Calculations on LaMn2SiN (space group Cmcm) with PBEsol+DMFT yield a maximum PM-phase persistent d-shell moment of 3.545 μB and a maximum short-time (τ = 0) d-shell moment of 3.756 μB. Calculations on ZrPtSi (space group P6₃mc) with SCAN (remark: doubtful: it includes the strain energy of another functional's geometry) yield a formation energy from the elements of -1.3 eV atom⁻¹. With HSE06, we obtain for CoNiZrSi₂ (space group F222) a density of states N(E) averaged over approximately EF ± 0.4 eV of 0.388 states/eV per atom. Calculations on Ti₅MoCo₄ (space group P4/mmm) with PBEsol yield a density of states N(E) averaged over approximately EF ± 0.2 eV of 1.020 states/eV per atom.